Formula  Space group  System  Functional  Remark  Result
C9H4ClN3S2  P21/c  -  r2SCAN+rVV10  doubtful: it includes the strain energy of another functional's geometry  heat of formation 0.06 eV/atom
Ta4Se3S5  Cm, #8  Cm order with 50% unlike pairs  TM  doubtful: it includes the strain energy of another functional's geometry  heat of formation -1.01 eV/atom
Ba2Ru4As3P  Amm2, #38  -  LAK  -  DOS within ~0.2 eV of E_F 0.342 states/eV per atom
C6H3Cl3  C2/c, #15  -2.4% biaxial strain in the (001) plane  PBEsol+D3(BJ)  -  theoretical direct gap E_g,dir 3.748 eV
IrCuO4  I41md, #109  -  SCAN+rVV10  doubtful: it includes the strain energy of another functional's geometry  heat of formation -0.80 eV/atom
Li2MgSiS2Te2  C2, #5  -  PET-OMat-S (machine-learned potential)  -  modulus of rigidity (Hill average) 14.63 GPa; polycrystalline Young's modulus (Hill) 38.41 GPa; Poisson's ratio (Voigt–Reuss–Hill average) 0.313; polycrystalline longitudinal sound velocity 4.090 km/s; polycrystalline transverse sound velocity 2.135 km/s; Debye temperature derived from elastic moduli 243.4 K
diplatinum silicide  I4/mmm, #139  +2% uniaxial strain along [110]  DFT-r2SCAN  -  DOS within ~0.2 eV of E_F 0.301 states/eV per atom; average band velocity magnitude at E_F 9.010 10⁵ m/s; elastic strain energy 6.451 meV per atom; uniaxial tensile stress (negative in compression) 6.147 GPa
LaPtSn2Si  I4mm, #107  -  DFT-HSE06  -  volume per atom 22.8 A^3/atom
Ta4IrCu3  Pmmm, #47  +2.25% uniaxial strain along [010], other dimensions held  DFT-PBEsol  -  DOS within ~0.2 eV of E_F 0.751 states/eV per atom; elastic strain energy 6.010 meV per atom; uniaxial tensile stress (negative in compression) 5.684 GPa
La3NbO7  Cmcm  +1.6% uniaxial strain along [010]  DFT-HSE06  -  largest Nb–ligand distance in the first coordination shell 1.992 Å; ⟨ε_⊥⟩ -0.320 %
L12 TiCo3  Pm-3m, #221  -  DFT (LDA)  -  DOS within ~0.2 eV of E_F 1.369 states/eV per atom; average band velocity magnitude at E_F 2.413 10⁵ m/s; largest atomic spin magnetic moment 0.000 μB
SrRhIrGe2  I-4m2  +1.5% biaxial strain in the (110) plane  vdW-DF-cx  -  DOS within ~0.2 eV of E_F 0.282 states/eV per atom; elastic strain energy 5.730 meV per atom; average in-plane normal stress (+ tensile, − compressive) 3.108 GPa